Simulation summary

We ran DFT-r2SCAN on BaMg3S4 (P63/mmc) and found that its static relative permittivity is 16.0. We ran DFT-HSE06 on PdO2F (C222_1) and found that its lowest optical phonon frequency at Γ (imaginary shown as negative) is 84.06 1/cm. We ran DFT-HSE06 on Co4HfNbSi4 (Cmmm) and found that its atomic volume is 12.7 A^3/atom. We ran r²SCAN+SOC on V2CSn (R-3m) and found that its atomic volume is 13.7 A^3/atom.